| Crystal | Space group | Theory | Volume [Å³ per atom] |
|---|---|---|---|
| Ti$_2$NbSe$_6$ | C2/m | r2SCAN+rVV10 | 22.6 |
| Li$_3$Sc$_3$TiTe$_8$ | R-3m | r2SCAN+rVV10 | 26.8 |
| Tl$_2$SnTeSe | P2$_1$/m | r2SCAN+rVV10 | 32.7 |
| C16H16N2O | P21 | r2SCAN+rVV10 | 9.2 |
| Ho2GeI2 | R-3m | r2SCAN+rVV10 | 31.7 |
| Cs$_2$TcI$_5$Cl | I4mm | r2SCAN+rVV10 | 39.6 |
| RbCa$_2$NpO$_6$ | R3 | r2SCAN | 16.4 |
| CaAuZn2Ga | Imm2 | r2SCAN | 19.4 |
| CrRh$_8$Pt$_2$ | C2/m | r2SCAN | 13.9 |
| CoNiRh$_4$ | C2/m | r2SCAN | 12.9 |
| Zr$_6$AlP$_2$ | P-62m | r2SCAN | 19.6 |
| MoRh8 | I4/mmm | r2SCAN | 13.9 |
| Mg4RhPd3 | R-3m | r2SCAN | 15.3 |
| Ba$_2$Ni$_7$P$_4$ | Pmn2$_1$ | r2SCAN | 15.6 |
| TiCrSi4 | P2 | r2SCAN | 12.8 |
| Ta$_2$Te$_2$Se | C2/m | r2SCAN+rVV10 | 25.2 |
| LiDy$_2$CuO$_2$Se$_2$ | P-4m2 | r2SCAN | 16.4 |
| MnAuZn$_6$ | P4/mmm | r2SCAN | 14.3 |
| FeNiP | P4/nmm | r2SCAN | 11.4 |
| BiNb$_2$O$_6$ | C2/m | r2SCAN | 14.2 |
| La$_5$Ga$_2$ | Ibam | r2SCAN | 30.4 |
| Hf2NiAu3Al2 | P3m1 | r2SCAN | 17.2 |
| KPtF6 | R-3m | r2SCAN | 14.8 |
| Na$_2$SrEuF$_8$ | I-4m2 | r2SCAN | 14.1 |
| Li4Ho3YS8 | R-3m | r2SCAN | 20.2 |
| TiNbRu | Cmcm | r2SCAN | 15.7 |
| CH$_6$Br$_3$CaN$_3$ | Pnma | r2SCAN+rVV10 | 17.1 |
| Na$_3$Sn$_2$TaSe$_6$ | C2/m | r2SCAN+rVV10 | 24.4 |
| LiWF$_5$ | C2/c | r2SCAN+U | 14.0 |
| YPdIn$_4$ | Cmcm | r2SCAN | 23.0 |
| La$_3$Co$_2$Zn$_9$ | Immm | r2SCAN | 18.7 |
| BaMgNiF$_7$ | P2$_1$/c | r2SCAN+U | 12.6 |